First-principles data

Q: What does r2SCAN give for cleavage along a (111) plane doped with P at Si sites in Si (elemental silicon) (space group Fd-3m, no. 227) (7.8 P per nm² or 1 per primitive cell of the plane, neutral cell, cut between atomic planes 2.36 Å apart)?
A: The normal traction Tn at rigid opening δ = 2.2 Å is 0.58 GPa.

Q: What does r2SCAN give for near-interface Zn_Si in a-SiO2/a-InGaZnO4 (model 2) (5.7 Å into the amorphous SiO2 from interface 2, at a site bonded to 4 O) (remark: one site in one model; involves a charge at which the stack's own anions bond to each other; not converged with the cell's size; the same calculation in HSE06 missed its lab check)?
A: The effective electron correlation energy, U_eff, of the defect in charge state -1 is 0.87 eV.

Task: estimate the CCSD(T)//ωB97X-D3(BJ) result for the gas-phase dissociative electron attachment e⁻ + SeCl(OSiMe3) → SeCl⁻ + OSiMe3 (remark: not checked against measurements).
Answer: thermodynamic threshold (T = 0 K) 0.50 eV

Task: estimate the rev-vdW-DF2 result for the band of the Hf-N stretch of NH bonded to Ga and Hf (mixed with the Ga-N stretch of NH bonded to Ga and Hf; one mode per cell) at the reacting site after the step N-H* + HfCl4 → N-HfCl3* + HCl on (10-10) surface of GaN with one NH2 group bonded to each outermost gallium and one hydrogen atom to each outermost nitrogen (1.0 nm² cell) (remark: the product may have lower forms).
Answer: harmonic normal-mode frequency 767 cm-1

Task: estimate the RPBE//rev-vdW-DF2 result for the reaction SiH3CH3* → CH3* + SiH3* on Ni-terminated δ-Ni2Si(100) (axes b < a < c) precovered with 2.9 PF3 per nm² (1.05 nm² cell) (remark: the layer rearranges into a higher form than its reference, and a lower one may exist; the barrier may be too high, as the path starts above the reactants' lowest state).
Answer: reverse activation energy relative to the separately adsorbed products 1.24 eV

Task: estimate the r2SCAN result for an O atom (bonded to 2 In and 2 Zn; 2.80 Å from the defect) at an O vacancy with one H 3.5 Å away (charge -1; as H on metal; the missing O was bonded to 1 In and 3 Zn; the metals nearest to the vacant site are Zn at 1.5 Å, Zn at 2.0 Å, Zn at 2.1 Å, In at 2.1 Å and In at 3.5 Å) in amorphous InZnO_x (In/Zn = 1/3) (remark: such values missed their lab check; a learned potential made the glass; it may ionize in a larger cell; metals trap two of the electrons, and in HSE06 such forms are almost never as stable as charge +1).
Answer: ¹⁷O quadrupole coupling constant (C_Q) 4.08 MHz and η (EFG) 0.48

Task: estimate the HISS result for copper replacing gallium (CuGa) in cubic gallium(III) arsenide (net spin 1 μB at charge -1 and 0 μB at charge -2) (remark: this method missed its lab check).
Answer: E(−/2−) - E_VBM 0.59 eV and E_CBM - E(−/2−) 1.12 eV
As measured, GaAs (F-43m) has a defect level above the valence band of 0.14 eV (for Cu, acceptor, second of five levels) and a defect level above the valence band of 0.15 eV (for Cu, double acceptor, first ionisation level).

Q: What does r2SCAN give for N on O's site next to Y on Zr's site in HfZrO4 (space group Pc) (polar orthorhombic phase, Hf and Zr in alternate (001) planes, charge +2, at a 3-fold site of O, C1 symmetry, local vibrational mode: the only one) (remark: the structure may be metastable in r2SCAN)?
A: The fractional contribution of the defect's nitrogen atom to the kinetic energy of the mode is 0.66, the fraction of the mode's kinetic energy on one O atom 1.46 Å from the defect N atom is 0.19 and the fraction of the mode's kinetic energy on one O atom 1.48 Å from the defect N atom is 0.13.

Task: estimate the TASK on r2SCAN+rVV10 geometries result for a shorted capacitor of polar (Pca21) ZrO2 (001) between Si-ended CoSi2(001) electrodes (8 cation planes thick, fluorite-type CoSi2 strained to fit the film, abrupt single-domain model, polarization counted from cubic fluorite) (remark: the same calculation in r2SCAN+rVV10 missed its lab check; includes any change in the interface's bonding).
Answer: Φn(P away from electrode) − Φn(P toward electrode) -0.10 eV

Q: What does HISS give for substitutional O on the S site near the interface of amorphous HfO2 on monolayer MoS2 (2.1 Å into the monolayer MoS2 from interface 1, at a site bonded to 3 Mo, Fermi level at the VBM of monolayer MoS2, against O2 molecules and orthorhombic S8) (remark: one site in one model; not checked against measurements)?
A: The defect formation energy in charge state 0 is -0.91 eV.

Q: What does RPBE//rev-vdW-DF2 give for the reaction 5 TaF5(g) + 10.16 SiHCl3(g) + 11.97 H2(g) → Ta5Si3(s) + 60/17 SiF4(g) + 3.627 SiHF3(g) + 518/17 HCl(g) (remark: this method missed its lab check, putting depositions too far uphill)?
A: The reaction energy without zero-point or thermal corrections is 14.07 eV, the Gibbs free energy change at 200 °C for gaseous reactants and products each at 1 bar is 7.70 eV, the Gibbs free energy change at 300 °C for gaseous reactants and products each at 1 bar is 6.35 eV and the Gibbs free energy change at 400 °C for gaseous reactants and products each at 1 bar is 5.02 eV.

Task: estimate the transition-state theory on r2SCAN+rVV10 result for the reaction Ge-S + H2 → Ge-H + H-S of one molecule with one Ge-S bond in amorphous GeS2 (at one 2.26 Å bond picked as typical, with the attacked Ge bonded to 4 S, and the leaving S to 2 Ge at an angle of 83° to the bond) (remark: not checked against measurements; a learned potential made the glass; may be several orders of magnitude too high; no tunnelling or back reaction).
Answer: log₁₀ of the elementary-step rate constant in s⁻¹ once the molecule has reached the bond, at 25 °C -24.3 and decadic logarithm of the rate in s⁻¹, normalised per bond, with the dissolved molecules in equilibrium with 1 bar of gas at 25 °C -27.7

Task: estimate the harmonic transition-state theory on r2SCAN+rVV10//rev-vdW-DF2 result for the reaction Rh(CH2CHCH2)(CO)2* → Rh(CH2CCH2)(CO)2* + H* on Si-terminated MnP-type RhSi(011) (axes b < a < c) precovered with 12.6 H per nm² (1.58 nm² cell) (remark: the same calculation in rev-vdW-DF2 missed its lab check on clean surfaces' barriers; the layer rearranges into a higher form than its reference, and a lower one may exist; the barrier may be too low, as DFT didn't follow the whole path; may be too fast, as any rise to the separated fragments isn't counted).
Answer: log10(kf/s⁻¹) at 200 °C -7.2, log10(kf/s⁻¹) at 300 °C -3.6, log10(kf/s⁻¹) at 400 °C -1.0 and log10 of the probability of reaction per impinging gas molecule at 300 °C, provided the layer does not block it -8.6

Q: What does rev-vdW-DF2 give for surface Al(CH3)2Cl splitting into Al(CH3)Cl and CH3, all adsorbed, on Al/Sc-terminated Al3Sc(111) precovered with 8.6 CH3 per nm² (1.16 nm² cell) (remark: this method missed its lab check on clean surfaces' barriers; it binds differently on the clean surface)?
A: The coverage-induced shift of the transition-state energy from its clean-surface value, both relative to the gas phase is 2.52 eV.

Q: What does PBEsol at r2SCAN's lattice give for a complex of gallium replacing titanium and interstitial hydrogen (Ga_Ti–H_i) in rutile titania (charge 0, C1 symmetry, local vibrational mode: the highest of 2, mainly a stretch of O-H) (remark: the perfect host has unstable modes in r2SCAN)?
A: The mode frequency (harmonic) is 3341 cm-1.

Task: estimate the ωB97X-D3(BJ) result for gaseous GeH3SiCl3.
Answer: dipole moment μ 1.50 D

Q: What does r2SCAN give for C on Si's site next to Mg on Si's site in 4H-SiC (space group P63mc) (on the hexagonal site of Si and the quasi-cubic site of Si, net spin 2 μB at charge 0 and 1 μB at charge -1, in a metastable form at charge -1) (remark: the spin is unsure)?
A: The mass-weighted displacement ΔQ between charge states 0 and -1 is 0.58 amu^½ Å and the largest single-atom relaxation between charge states 0 and -1 is 0.05 angstrom.

Q: What does r2SCAN give for an O atom (bonded to 3 In and 1 Ga; 3.15 Å from the defect) at an O vacancy (charge +2; the missing O was bonded to 4 In; nearest metals In at 2.2 Å, In at 2.4 Å, In at 2.5 Å, In at 2.5 Å and In at 3.0 Å) in amorphous indium gallium zinc oxide with an atomic ratio of In:Ga:Zn = 3:2:1 (remark: not checked against measurements; a learned potential made the glass; without the cell's charged background, about 0.2 eV higher per unit of positive charge; with the core hole its sign may differ)?
A: The initial-state O 1s core-level shift (CLS) from the mean O binding energy in the defect-free film is -0.05 eV and the initial-state O 1s core-level shift (CLS) from the same atom's binding energy in the pristine structure is -0.15 eV.

Q: What does r2SCAN+rVV10 give for a heterostructure of monolayer HfSe2 on polar monolayer CuBiP2Se6 (√3×√3 on 1×1 cells, rotated by 30°, the polar layer strained to fit, the polar layer's dipole towards HfSe2, which lies on its side with the Cu) (remark: not checked against measurements)?
A: The interlayer binding energy is 17.31 meV/Å^2, the interlayer gap Δz between the interfacial atomic planes is 3.200 angstrom, the electrostatic potential jump across the slab, top minus bottom vacuum is 0.217 V and the transferred electron density Δn from the polar layer to HfSe2 is 1.80 ×10¹² cm⁻².

Q: What does DD-PBE0 on HSE06 geometries give for titanium replacing gallium (TiGa) in β-gallia (space group C2/m, no. 12) (charge 0, spin 1/2, on the Ga site with 6 O at a mean 2.00 Å, about Cs symmetry)?
A: The total gallium spin population is 0.02 electrons, the total oxygen spin population is 0.08 electrons and the total titanium spin population is 0.90 electrons.

Q: What does r2SCAN with semicore states give for an O atom (bonded to 1 In and 3 Zn at 1.90 to 2.35 Å) in amorphous In-Zn oxide (In:Zn = 1:2) (defect-free, quenched sample 5) (remark: such values missed their lab check; a learned potential made the glass)?
A: The ¹⁷O quadrupole coupling constant (C_Q) is -1.25 MHz.

Task: estimate the LAK ΔSCF on r2SCAN geometries result for an In atom (with a share of the trapped electrons; neighbours O at 2.11, 2.15 and 2.17 Å; nearest metal Zn at 2.52 Å; 1.65 Å from the defect) at an O vacancy with one H 3.5 Å away (charge -1; as H on metal; the missing O was bonded to 1 In and 3 Zn; the metals nearest to the vacant site are In at 1.6 Å, Zn at 1.9 Å, Zn at 2.6 Å, Zn at 2.6 Å and Zn at 3.0 Å) in amorphous InZnO_x (In/Zn = 1/5) (remark: not checked against measurements; a learned potential made the glass; metals trap two of the electrons, and in HSE06 such forms are almost never as stable as charge +1; includes a lasting rearrangement of the glass; without the cell's charged background, about 0.2 eV higher per unit of positive charge).
Answer: In 3d binding energy relative to the average for indium in the defect-free film -0.32 eV

Task: estimate the HSE06 result for 1T-SnS2 (monolayer, free-standing), defect: H adatom (remark: a charge is only barely stable; such values missed their lab check).
Answer: E(0/−) - E_VBM 2.42 eV, E_CBM - E(0/−) 0.11 eV and vacuum-aligned ε(0/-1) -5.03 eV

Q: What does PBEsol give for the band of the bend of OH bonded to Ga and Mo (one mode per cell) at the reacting site before the step O-H* + O-MoO2Cl* → (O)2MoO2* + HCl (earlier: MoO2Cl2 binds at O-H and loses Cl as HCl) on a-InGaZnO4 surface at a coverage of 6.9 OH/nm² (1.2 nm² cell) (remark: not checked against measurements; one small patch, and a learned potential made the glass)?
A: The infrared intensity per cell for polarization perpendicular to the surface is 5.9 km/mol.

Q: What does LAK on r2SCAN geometries give for an O atom (neighbours Zn at 1.93 Å (which has 4 O), In at 2.08 Å (4 O), In at 2.10 Å (5 O); 2.38 Å from the defect) at an O vacancy holding two H (charge 0; as two H on metals; the missing O was bonded to 2 In and 1 Ga; nearest metals Ga at 1.8 Å, In at 2.1 Å, In at 2.5 Å, Ga at 3.0 Å and Zn at 3.0 Å) in amorphous indium gallium zinc oxide with an atomic ratio of In:Ga:Zn = 2:3:1 (remark: such values missed their lab check; a learned potential made the glass)?
A: The ¹⁷O quadrupole coupling constant (C_Q) is 4.29 MHz and the η (EFG) is 0.22.

Task: estimate the DD-PBE0 on r2SCAN geometries result for an extra Ni atom in organosilicate glass (SiCOH) with CH2 as a quarter of its bridges (mean over cells' lowest sites) (remark: not checked against measurements; the glass is a bond-switching model).
Answer: E(2+/+) - E_VBM 2.64 eV and E(+/−) - E_VBM 5.54 eV

Q: What does HSE06 give for a complex of zirconium replacing indium and a native oxygen interstitial (Zr_In–O_i) in bixbyite indium sesquioxide (in its lowest form at each charge) (remark: the pair may not be bound; the supercell may bias an open shell's anisotropy; not checked against measurements)?
A: The (+2/+1) charge transition level above the VBM at -1.5% hydrostatic volume change is 0.246 eV, the (+2/+1) charge transition level above the VBM at +1.5% hydrostatic volume change is 0.347 eV, the charge transition level ε(+2/+1) relative to the VBM at -2% biaxial strain in the (001) plane, most favorable defect orientation is 0.213 eV, the charge transition level ε(+2/+1) relative to the VBM at +2% biaxial strain in the (001) plane, most favorable defect orientation is 0.349 eV, the defect level E(+2/+1) − Ev in the most stable orientation, uniaxially stressed along [110] to -1% strain is 0.284 eV and the defect level E(+2/+1) − Ev in the most stable orientation, uniaxially stressed along [110] to +1% strain is 0.311 eV.

Task: estimate the r2SCAN+rVV10//rev-vdW-DF2 result for CH3CH2CHC* dissociation to CH3CHCHC* and H* on Mo/Si-terminated t-MoSi2(110) (remark: the same calculation in rev-vdW-DF2 missed its lab check).
Answer: activation barrier relative to the adsorbed reactant 0.57 eV

Q: What does HSE06 ΔSCF give for a Si atom (bonded to 4 O at 1.59 to 1.67 Å; 4.8 Å from the defect's centre; 1.3 Å into the amorphous SiO2 from the interface) at interstitial H (charge +1; 2.3 Å into the amorphous SiO2 from the interface) in a stack of amorphous Al2O3 on an amorphous SiO2 substrate (remark: atoms' shifts narrowly missed their lab check; one small model of the interface; includes a wider rearrangement of the stack; the frozen core made Si's shifts 12% too large in test molecules)?
A: The Si 2p BE shift (reference: mean peak position inside the amorphous SiO2, defect absent) is 0.55 eV.

Q: What does r2SCAN ΔSCF on r2SCAN+rVV10 geometries give for an N atom (in C4H12HfN2; bonded to 2 C and Hf; one of 2 alike) of the adsorbed product of the step O-H* + O-Hf(NMe2)3* → (O)2Hf(NMe2)2* + HNMe2 (earlier: Hf(NMe2)4 binds at O-H and loses NMe2 as HNMe2) on a-Ta2O5 with OH coverage of 4.7 nm⁻² (coverage 0.79 per nm²) (remark: its lab check passed, but had no case like this; one small patch, and a learned potential made the glass; the surface is metastable, as it has a lower form; the product may have lower forms)?
A: The N 1s core-level binding energy (CLBE, from the surface's pre-adsorption vacuum level, aligned to one measured peak) is 402.60 eV.

Task: estimate the r2SCAN result for an In atom (with a share of the trapped electrons; neighbours O at 2.15, 2.15, 2.16 and 2.32 Å; nearest metal Ga at 2.96 Å; 1.74 Å from the defect) at an O vacancy (charge 0; the missing O was bonded to 3 In and 1 Ga; nearest metals In at 1.7 Å, Ga at 1.8 Å, In at 2.2 Å, In at 2.6 Å and Ga at 3.0 Å) in amorphous InGaO_x (In/Ga = 1/1) (remark: not checked against measurements; a learned potential made the glass; with the core hole its sign may differ).
Answer: initial-state In 1s core-level shift (CLS) from the mean In binding energy in the defect-free film -0.01 eV and initial-state In 1s core-level shift (CLS) from the same atom's binding energy in the pristine structure 0.10 eV

Task: estimate the DD-RSH-CAM result for B on Sb's site in Al8SbAs7 (space group F-43m) (an ordered alloy) (remark: may be too deep; unreliable, as a larger cell changes the relaxation energy greatly).
Answer: Franck–Condon relaxation energy on electron trapping by the -1 charge state 0.28 eV and average phonon energy for electron capture in charge state -1 47 meV